Calculated properties

the reaction RhCl(PF3)2* + Si* → Rh(PF3)2* + SiCl* on Rh(211) was studied in rev-vdW-DF2 (remark: a lower path, on which other bonds change too, may exist; the barrier may be far too high, as the path may not begin at the reactant's lowest pose), where its TS Rh···Cl distance (bond cleavage) equals 2.96 angstrom, its Cl–Si distance in the transition state, forming bond equals 2.50 angstrom, its imaginary frequency of the transition state (magnitude, rigid slab) equals 99 cm⁻¹, its net adsorbate charge at the transition state from Bader analysis equals 0.23 e and its zero-point energy correction to the forward activation energy equals -0.02 eV.